DFT results

Q: What does optB86b-vdW on r2SCAN geometries give for Be solute in HfB2 (hafnium diboride) [No. 191] (element-rich limits at μi = μi(pure element) or where a vacancy formation energy reaches zero, other compounds neglected) (remark: the same calculation in r2SCAN missed its lab check; may not be converged with the cell's size; this route is in doubt)?
A: The equilibrium activation energy Q for diffusion via Hf vacancies in the Hf-rich limit, measured from its lowest-energy site is 14.44 eV and the activation energy for Hf-vacancy-mediated diffusion at equilibrium under B-rich conditions, referenced to the most stable site is 6.63 eV.

Task: estimate the optB86b-vdW on r2SCAN geometries result for Ta solute in HfC (hafnium(IV) carbide) [No. 225] (element-rich limits at μi = μi(pure element) or where a vacancy formation energy reaches zero, other compounds neglected) (remark: the same calculation in r2SCAN missed its lab check).
Answer: equilibrium activation energy Q for diffusion via Hf vacancies in the Hf-rich limit, measured from its lowest-energy site 14.50 eV and activation energy for Hf-vacancy-mediated diffusion at equilibrium under C-rich conditions, referenced to the most stable site 13.08 eV

Task: estimate the PBEsol on r2SCAN geometries result for Nb solute in HfN (hafnium(III) nitride) [No. 225] (element-rich limits at μi = μi(pure element) or where a vacancy formation energy reaches zero, other compounds neglected) (remark: the same calculation in r2SCAN missed its lab check).
Answer: equilibrium activation energy Q for diffusion via Hf vacancies in the Hf-rich limit, measured from its lowest-energy site 6.61 eV and activation energy for Hf-vacancy-mediated diffusion at equilibrium under N-rich conditions, referenced to the most stable site 4.71 eV